Simulation summary

formula	space group	theory	remark	CBM effective mass [m0]
cubic Ca6S8Zr	Fm-3m	SCAN	-	0.65
BiAlTe3	P21/m	optB86b-vdW	doubtful	0.50
cubic PbS4Zn3	P-43m	PBEsol	-	0.32
Cs2SnCl4Br2	C2/m	vdW-DF2	-	0.61
Pb7Se4Te3	R3m	r2SCAN	doubtful	0.20
GeSiS4	I-4	AM05	-	0.98
Cd2Zn3S4Se	I-4m2	PBEsol	-	0.13
tetragonal Ag2GeHgTe4	I-42m	HSE06	doubtful: the gap is so narrow that the bands may be inverted	0.03
cubic K2O6OsSr	Fm-3m	PBEsol	-	0.79
cubic O8SiSn6	F-43m	LDA	-	0.45
ZnCd2Al3Bi3Te3	Cm	r2SCAN	-	0.03
orthorhombic CaO8SeZr2	Cmmm	MS-B86bl	doubtful	0.73